First-principles data

Task: estimate the r2SCAN with a full core hole result for an O atom (neighbours Ga at 1.85 Å (which has 4 O), Ga at 1.88 Å (5 O), Zn at 1.95 Å (4 O)) in amorphous Ga-Zn oxide (Ga:Zn = 1:1) (defect-free, quenched sample 1, 1 eV broadening, energy scale calibrated to ZnO's measured peak) (remark: not checked against measurements; a learned potential made the glass).
Answer: σ_peak (O K-edge absorption, 1st of 3 peaks) 1.04 Mb, peak absorption cross section at the oxygen K edge (2nd peak out of 3) 1.29 Mb and maximum cross-section of the 3rd of 3 peaks in the O K-edge absorption spectrum 0.74 Mb